{"compound": "CaLaAgSe3", "space_group": "P2_1/m", "method": "r2SCAN", "median energy of optical transitions [eV]": 5.194}
{"compound": "O3-NaScO2", "space_group": "R-3m", "method": "TPSS", "median energy of optical transitions [eV]": 8.140}
{"compound": "Ba5As2OSe", "space_group": "P4/mmm", "method": "PBEsol", "median energy of optical transitions [eV]": 3.207, "reciprocal of the direction-averaged inverse hole effective mass [m_0]": 0.262}
{"compound": "Cu2SiSe3", "space_group": "Cc", "method": "r2SCAN", "median energy of optical transitions [eV]": 3.839}
{"compound": "SrBi2O6", "space_group": "P-31m", "system": "+3% uniaxial strain along [11-20]", "method": "PBEsol", "median energy of optical transitions [eV]": 6.592, "strain energy per atom [meV per atom]": 4.867, "applied uniaxial stress (σ > 0 for tension) [GPa]": 3.434}
{"compound": "MoO3-II", "space_group": "P2_1/m", "system": "-1.5% biaxial strain in the (001) plane", "method": "r2SCAN+rVV10", "median energy of optical transitions [eV]": 5.888, "strain energy per atom [meV per atom]": 4.718, "average in-plane normal stress (+ tensile, − compressive) [GPa]": -4.081}
{"compound": "AgCN", "space_group": "P6mm", "method": "HSE06+BSE", "median energy of optical transitions [eV]": 5.563}
{"compound": "Bi2TeO6", "space_group": "Cmce", "method": "TASK", "median energy of optical transitions [eV]": 8.385}
{"compound": "N", "space_group": "Immm", "system": "at 4.5 GPa", "method": "HSE06+BSE", "median energy of optical transitions [eV]": 12.90}
{"compound": "Cu4Hf2Se5S", "space_group": "Pm", "method": "PBEsol", "median energy of optical transitions [eV]": 3.083}
{"compound": "KBi2NbO6", "space_group": "R3", "method": "r2SCAN", "median energy of optical transitions [eV]": 6.181}
{"compound": "wurtzite-derived Mg2PN3", "system": "+1.5% uniaxial strain along [001], other dimensions held", "method": "N12", "median energy of optical transitions [eV]": 9.083, "strain energy per atom [meV per atom]": 1.461, "applied uniaxial stress (σ > 0 for tension) [GPa]": 3.241}
{"compound": "Hg3PbS2Se2", "space_group": "Cmm2", "method": "TM", "median energy of optical transitions [eV]": 3.368}
{"compound": "Zn2La3YO8", "space_group": "Amm2", "method": "PBEsol", "median energy of optical transitions [eV]": 7.619}
{"compound": "wurtzstannite Cu2ZnSiSe4", "system": "at 0.5 GPa", "method": "PBEsol", "median energy of optical transitions [eV]": 4.281}
{"compound": "Li2CuSbS4", "space_group": "Pc", "system": "+2% biaxial strain in the (001) plane", "method": "r2SCAN", "median energy of optical transitions [eV]": 4.914, "strain energy per atom [meV per atom]": 3.743, "average in-plane normal stress (+ tensile, − compressive) [GPa]": 1.518}
{"compound": "Al2SSe2", "space_group": "I4_1md", "system": "at 2 GPa", "method": "r2SCAN", "median energy of optical transitions [eV]": 6.810}
{"compound": "SrCaSb4O8", "space_group": "Cm", "method": "SCAN+rVV10", "median energy of optical transitions [eV]": 6.953}
{"compound": "Ga6As3P2Sb", "space_group": "Cm", "method": "PBEsol", "median energy of optical transitions [eV]": 2.987}
{"compound": "MgHfF6", "space_group": "P-31c", "method": "r2SCAN", "median energy of optical transitions [eV]": 14.23}
{"compound": "AlIn2GaN4", "space_group": "I-4", "method": "r2SCAN", "median energy of optical transitions [eV]": 6.780}
{"compound": "Sr2Y2O5", "space_group": "P4/mmm", "method": "v2-sregTM", "median energy of optical transitions [eV]": 7.629}
{"compound": "Cd2BiSbO6", "space_group": "R-3", "method": "HSE06+BSE", "median energy of optical transitions [eV]": 6.093}
{"compound": "BS", "space_group": "Fmm2", "method": "HSE06+BSE", "median energy of optical transitions [eV]": 6.889}